Simulation summary

* diamond cubic silicon, S-N pair (S_Si–N_Si), charge 0, spin 1/2, about C3v symmetry, nucleus: Si with 4 Si at 2.35 to 2.41 Å, 5.92 Å from the atom with the most spin, mean of 6 alike: r2SCAN on HSE06 geometries (remark: the cell is far too small for this state; sensitive to the k-mesh) net spin on the atom (in its Voronoi cell) 0.007 electrons
* monoclinic ZrO2 (P21/c), Tc on Zr's site, charge -1, spin 1, about C1 symmetry, nucleus: Zr with 7 O at 2.06 to 2.28 Å, 3.34 Å from the atom with the most spin: DFT-HSE06 net spin on the atom (in its Voronoi cell) 0.005 electrons, net s spin on the atom (in its PAW sphere) 0.002 electrons, net d spin on the atom (in its PAW sphere) 0.004 electrons
* zinc-blende gallium arsenide, Cr-on-Ga substitution, charge 0, spin 3/2, about C3v symmetry, nucleus: As with 4 Ga at 2.45 to 2.46 Å, 6.18 Å from the atom with the most spin, mean of 6 alike: DD-PBE0 on HSE06 geometries net spin on the atom (in its Voronoi cell) -0.015 electrons
* 4H-silicon carbide, Rh interstitial, 4H polytype, charge +2, spin 1/2, about Cs symmetry, nucleus: Si with 4 C at 1.87 to 1.89 Å, 3.74 Å from the atom with the most spin: PBEsol on HSE06 geometries net spin on the atom (in its Voronoi cell) 0.018 electrons